We ran DFT-PBEsol on Sc5InO9 in Cm (remark: doubtful) and found that its electron effective mass is 1.12 m₀.
When Fe3CoB2 in Fmm2 (under +1.6% of biaxial strain in the (010) plane ({110} on the underlying tetragonal axes)) is calculated with r2SCAN+rVV10, the average DOS within approximately ±0.4 eV of the Fermi level is 0.550 states/eV per atom, the spin polarization near the Fermi level is -42.94 % and the largest local spin magnetic moment μ$_{spin}$ is 2.329 μ_B.
We ran vdW-DF2 on the (11$\bar{2}$0) surface plane of wurtzite zinc sulphide in P6$_3$mc (7.7 Å thin film) and found that its electron affinity (EA) is 4.15 eV. In the lab, ZnS (zincblende, F-43m) shows an electron affinity of 3.9 eV.
When the (10$\bar{1}$0) surface plane of Mg$_5$Pb in P$\bar{6}$2m (9.6 Å thin film) is calculated with DFT-PBEsol (remark: doubtful), the average DOS within approximately ±0.2 eV of the Fermi level is 0.463 states/eV per atom.
When the (100) surface plane of CaMgH$_4$ in P2$_1$/m (11.5 Å thin film) is calculated with DFT-PBEsol, the electron affinity (EA) is 3.29 eV.
When the (100) surface plane of MgZnF$_4$ in P$\bar{4}$2$_1$m (7.1 Å thin film) is calculated with DFT-PBE, the calculated band gap is 4.57 eV.
When Na$_2$LiRh$_3$O$_6$ in C2/m is calculated with DFT-r2SCAN, the calculated widest gap in the density of states around E$_F$ is 1.635 eV and the calculated highest occupied to lowest unoccupied eigenvalue gap is 1.635 eV.
When a 2D slab of Ge4SSeTe2 in #11 (1 layer) is calculated with rev-vdW-DF2, the VBM depth below vacuum is 4.65 eV.
When the (001) surface plane of indium (In) in Fm$\bar{3}$m (9.5 Å thin film) is calculated with DFT (LDA) (remark: doubtful: it includes the strain energy of another functional's geometry), the E$_{surf}$ is 0.57 J/m2. Measurements on In (I4/mmm) find a mean surface energy of 0.674 J/m² (high temperature, near melting point).
When the (100) surface plane of cobalt monophosphide (CoP) in Pnma (12.5 Å thin film) is calculated with vdW-DF2, the workfunction is 5.10 eV.
We ran DFT-PBE on hexagonal close-packed nickel and found that its a is 2.485 Å, its c lattice constant is 4.080 Å, its calculated density is 8.932 g/cc, its average nearest-neighbour interatomic distance is 2.485 Å and its closest atom–atom distance is 2.485 Å. In the lab, it shows a = 2.5, c = 4.09 Å (hexagonal, condensed from nickel vapour). In the lab, Ni (Fm-3m) shows a density of 8.91 g/cm³ (300 K, bulk).
We ran DFT-PBEsol on the point defect N$_{\mathrm{O}}$ (site 1 of 5) in Ba$_2$ScTaO$_6$ in Pmm2 (1 in every 24 substituted) (remark: doubtful) and found that its M$_{tot}$ per cell is 0.384 μ_B and its largest local spin magnetic moment μ$_{spin}$ is 0.095 μ_B.
When the (001) surface plane of WMo$_2$ in Fmmm (6.7 Å thin film) is calculated with DFT-PBEsol, the E$_{surf}$ is 3.26 J/m2.
When the neutral Se vacancy (Vac_Se) (next to 3 W) in WVS2Se2 in P3m1 (24-atom cell) is calculated with r2SCAN+rVV10, the average DOS within approximately ±0.4 eV of the Fermi level is 0.186 states/eV per atom, the spin polarization near the Fermi level is -34.74 %, the M$_{tot}$ per cell is 3.638 μ_B and the largest local spin magnetic moment μ$_{spin}$ is 0.978 μ_B.
We ran DFT-PBEsol on Y$_2$Sc$_3$N$_5$ in Immm (remark: without LO-TO splitting) and found that its highest optical phonon frequency at Γ is 613 cm-1.
When the (010) surface plane of AlGa$_5$As$_6$ in Cm (12.2 Å thin film) is calculated with DFT-r2SCAN, the VBM depth below vacuum is 5.30 eV.
When the point defect O$_{\mathrm{N}}$ (site 2 of 4) in Si$_2$GeN$_4$ in P2$_1$/m (1 in every 16 substituted) is calculated with DFT-PBE, the calculated widest gap in the density of states around E$_F$ is 2.917 eV and the calculated highest occupied to lowest unoccupied eigenvalue gap is 0.000 eV.
We ran DFT (LDA) on the (11-20) surface of NiAs-type PtBi in P63/mmc (8.7 Å film) and found that its average nearest-neighbour interatomic distance is 2.729 Å, its geometric slab thickness excluding atomic radii is 6.585 Å and its closest atom–atom distance is 2.710 Å.
When the point defect N$_{\mathrm{C}}$ (site 2 of 8) in TaSi$_3$C$_4$ in P3m1 (x_N = 12.5%) is calculated with DFT-PBE, the average DOS within approximately ±0.4 eV of the Fermi level is 0.195 states/eV per atom.
We ran DFT-PBEsol on CoFe in P21/m and found that its closest atom–atom distance is 2.403 Å.
When a neutral V-on-Ta antisite in TaNbVN3 in P3 (36-atom cell, from the pure elements) is calculated with DFT-r2SCAN, the defect formation enthalpy ΔH$_f$ is 0.55 eV.
We ran DFT-PBEsol on the (101) surface plane of Cu$_2$GeSe$_4$ in I$\bar{4}$2m (9.5 Å thin film) and found that its E$_{surf}$ is 0.36 J/m2.
When the point defect Ta$_{\mathrm{Nb}}$ (site 2 of 3) in WNb$_3$ in Pmmm (biaxial ε$_∥$ = -0.8% in (100) ({110} in cubic indices), 1/24 substitution) is calculated with WC, the average DOS within approximately ±0.4 eV of the Fermi level is 0.974 states/eV per atom.
We ran DFT-PBEsol on Al2NP in R3m (remark: without LO-TO splitting) and found that its highest optical phonon frequency at Γ is 638 cm-1.